First-principles data

r2SCAN meta-GGA gives La4TaN5 (space group I4) (remark: with spin-orbit coupling) an E_compound − E_competing phases of 31 meV per atom.
r2SCAN meta-GGA predicts that Gd2S3-type scandium oxide has an E_compound − E_competing phases of 164 meV per atom.
r2SCAN meta-GGA gives Zr6CN2 (space group P-31m) an E_compound − E_competing phases of 42 meV per atom and a total density of states (TDOS) at EF of 0.51 per eV per atom.
rev-vdW-DF2 gives HgZrS2 (space group P-1) (remark: with spin-orbit coupling) an E_compound − E_competing phases of 37 meV per atom.